Computed values

crystal & space group & method & net spin moment [Bohr magnetons per atom] \\
\hline
Sc$_{6}$Fe$_{2}$Tl & #71 & r2SCAN & 0.1 \\
Cu$_{2}$CdSnTe$_{3}$S & #8 & r2SCAN & 0.0 \\